Computed values

At the r2SCAN level, orthorhombic ordered Mg₀.₅Zn₀.₅ (Cmcm, no. 63) shows a resistivity times mean free path along worst axis of 14.6 ×10⁻¹⁶ Ω m².
At the r2SCAN level, rhombohedral AlCu₂RuSc₄ (R3̄m, no. 166) shows a resistivity times mean free path along worst axis of 22.7 ×10⁻¹⁶ Ω m².
At the r2SCAN level, hexagonal Al₉PtCa (P6₃/mmc, no. 194) shows a resistivity times mean free path along worst axis of 21.1 ×10⁻¹⁶ Ω m².
According to r2SCAN, tetragonal Al₅ZrY₄ (P4/mmm, no. 123) has a resistivity times mean free path along worst axis of 45.3 ×10⁻¹⁶ Ω m² and a spin polarisation of current of -4 %.
According to r2SCAN, LuPdAl (P-62m) has a resistivity times mean free path along worst axis of 17.8 ×10⁻¹⁶ Ω m².
According to r2SCAN, tetragonal ordered LaIr₂Sn₀.₅Si₁.₅ (P4̄m2, no. 115) has a resistivity times mean free path along worst axis of 40.8 ×10⁻¹⁶ Ω m².
At the r2SCAN level, CaSc3Ni8 (R3m) shows a resistivity times mean free path along worst axis of 16.8 ×10⁻¹⁶ Ω m².
At the r2SCAN+rVV10 level, monoclinic La₄SbPTe₂ (P2/m, no. 10) shows a resistivity times mean free path along worst axis of 29.2 ×10⁻¹⁶ Ω m².